DFT results

Within r2SCAN+rVV10, the reaction Hf(MeCp)2Me2 → C14H19Hf* + H* (by C-H scission; Hf(MeCp)2Me2 = dimethylbis(methylcyclopentadienyl)hafnium) at a full inhibitor layer of butanethiol (bound by BuSH → C4H9S* + ½ H2; 5.7 per nm²), less one molecule per cell, on clean Ru(0001) (1.57 nm² cell) is found to have a r‡(C–H) for the reacting atoms of 1.68 Å, a r‡(H–Ru) for the reacting atoms of 1.69 Å and a r‡(C–Ru) for the reacting atoms of 2.44 Å. Within r2SCAN+rVV10, the reaction Hf(MeCp)2Me(OMe) → C14H19HfO* + H* (by C-H scission; Hf(MeCp)2Me(OMe) = methoxo(methyl)bis(methylcyclopentadienyl)hafnium) at a full inhibitor layer of butanethiol (bound by BuSH → C4H9S* + ½ H2; 6.1 per nm²), less one molecule per cell, on clean W(110) (1.48 nm² cell) (remark: an unconfirmed saddle; the reference layer relaxed to a lower form) is found to have a r‡(C–H) for the reacting atoms of 1.61 Å, a r‡(H–W) for the reacting atoms of 1.83 Å and a r‡(C–W) for the reacting atoms of 2.48 Å. Within r2SCAN+rVV10, the reaction Hf(NMe2)4 → C8H23HfN4* + H* (by C-H scission; Hf(NMe2)4 = tetrakis(dimethylamido)hafnium) at a full inhibitor layer of (dimethylamino)trimethylsilane (bound by SiMe3(NMe2) → SiC5H14N* + H*; 2.7 per nm²), less one molecule per cell, on clean CoSi₂(111) terminated by a Si-Co-Si trilayer (1.10 nm² cell) is found to have a r‡(C–H) for the reacting atoms of 1.59 Å, a r‡(H–Si) for the reacting atoms of 1.88 Å and a r‡(C–Si) for the reacting atoms of 3.05 Å.